Calculated properties

Calculations on an O interstitial in diamond cubic Si in #227 with DFT-HSE06 yield a total magnetic moment in charge state 0 of 0 μB. With PBE0, we obtain for Sc on Hf's site next to Ta on Hf's site in HfZrO4 in Pc (an ordered alloy) a pairing energy for Sc$_{Hf}^{0}$ + Ta$_{Hf}^{+}$ ⇌ (Sc$_{Hf}$-Ta$_{Hf}$)$^{+}$ (energy cost of separating the pair) of 0.07 eV, a pairing energy for Sc$_{Hf}^{-}$ + Ta$_{Hf}^{+}$ ⇌ (Sc$_{Hf}$-Ta$_{Hf}$)$^{0}$ (energy cost of separating the pair) of 0.21 eV and a pairing energy for Sc$_{Hf}^{-}$ + Ta$_{Hf}^{0}$ ⇌ (Sc$_{Hf}$-Ta$_{Hf}$)$^{-}$ (energy cost of separating the pair) of 0.04 eV. Calculations on the (100) Sr$_{2}$Ga$_{2}$O$_{5}$ surface in #61 (terminated by half a plane of Sr$_{2}$O$_{2}$, with Ga, O, O, O, Ga, SrO, SrO, Ga, O, O, O, Ga, Sr$_{2}$O$_{2}$ and Ga beneath, from the bulk band edges) with DFT-r2SCAN yield a CBM depth below vacuum of 1.4 eV. Calculations on O vacancy in Sr4Hf3SnO12 in P-1 (site 2i at 0.43 0.51 0.75) with r2SCAN with HSE06 band edges (remark: further charges may be stable) yield a number of unpaired electrons per defect of charge +2 of 0.00, a number of unpaired electrons per defect of charge +1 of 1 and a number of unpaired electrons per defect of charge 0 of 0.00. With DFT-r2SCAN, we obtain for the (110) Tb$_{2}$CuGe$_{4}$O$_{12}$ surface in #2 (O-terminated, with GeO, O and O beneath) a γ$_{surf}$ of 0.8 J/m². Calculations on the (201) surface of BaAu3Ge in P4/nmm (ending in Ge over Au) with DFT-r2SCAN yield a γ$_{surf}$ of 0.6 J/m². Calculations on La on Sr's site in Sr2Al2O5 in Ima2 (in the growth that favours it most) with r2SCAN with HSE06 band edges yield a formation energy at the VBM for charge state +1 of -3.33 eV. With DFT-r2SCAN, we obtain for the (0001) kappa-Hf$_{9}$Mo$_{4}$Si surface (terminated by half a plane of Mo, with 3 Hf beneath) a half the trace of the surface stress tensor (tensile positive) of 1.9 N/m. With r2SCAN+rVV10, we obtain for the (001) CaLa$_{2}$Se$_{4}$ surface in #122 (terminated by half a plane of Ca, with 2 Se beneath, from the bulk band edges) an E$_{vac}$ − E$_{VBM}$ of 4.8 eV. With r2SCAN with HSE06 band edges, we obtain for interstitial O in Rh2O3(II)-type Ga$_{2}$O$_{3}$ a number of unpaired electrons per defect of charge +2 of 0.00, a number of unpaired electrons per defect of charge +1 of 1, a number of unpaired electrons per defect of charge 0 of 0.00 and a number of unpaired electrons per defect of charge -2 of 0.00. Calculations on the (001) Sr$_{2}$MnMoO$_{6}$ surface in #14 (terminated by 2 O, with MnMo beneath, from the bulk band edges) with DFT-HSE06 yield an E$_{vac}$ − E$_{VBM}$ of 5.7 eV. With DFT-HSE06, we obtain for the (111) Cr$_{2}$SiO$_{4}$ surface in #70 (Cr-terminated, with O beneath, from the bulk band edges) a CBM depth below vacuum of 1.6 eV. Calculations on the (110) LaIrSi-type BaPtAs surface (Ba-terminated, with BaPtAs beneath) with r2SCAN+rVV10 yield a half the trace of the surface stress tensor (tensile positive) of 0.6 N/m. With DFT-HSE06, we obtain for a C_O center in CdSO4·H2O in P2_1/c (4e site (0.11, 0.74, 0.61)) a (-/2-) defect level above the top of the valence band of 4.38 eV and a (-/2-) defect level below the bottom of the conduction band of 1.24 eV. Calculations on the Hf vacancy in Ca$_{3}$HfZr$_{2}$N$_{6}$ in #12 with r2SCAN with HSE06 band edges (remark: further charges may be stable) yield a (2+/4-) defect level above the top of the valence band of 0.85 eV and a (2+/4-) defect level below the bottom of the conduction band of 0.56 eV. Calculations on the (110) surface of PdSe2 in C2/c (ending in half a plane of Pd over Se) with DFT-r2SCAN yield a γ$_{surf}$ of 0.7 J/m².